Simulation summary

formula; symmetry; system; theory; result
Fe₂CoPt₃; P2/m; -; PET-OMat-S (machine-learned potential); formation energy from the elements -0.2 eV per atom
Cs₂K₂Cd₂Te₃Se; C2; -; PBEsol; mean atomic volume 38 Å³/atom
AgAuS₂; C2/m; -; LDA; frequency of the lowest Γ-point optical mode (negative values denote imaginary frequencies) 59.97 cm⁻¹
K3RbGe2As4; Cm; -; PET-MAD-S 1.6 (machine-learned potential); incompressibility 21 GPa
ScZn₂Sb; I4/mmm; -; rev-vdW-DF2; "density of electronic states g(E) within roughly 0.2 eV on either side of the Fermi level 0.585 states/eV per atom; mean carrier speed at the Fermi energy 5.700 10⁵ m/s"
ScMnNi₂; P4/mmm; -; optB86b-vdW; net magnetization 1.0 μ_B/atom
Ge₂Sn₄SiC; Amm2; -0.8% axial strain in the [100] direction; r2SCAN; frequency of the lowest Γ-point optical mode (negative values denote imaginary frequencies) 47.42 cm⁻¹
HgP₂; Pna2₁; -; r2SCAN; static dielectric constant 15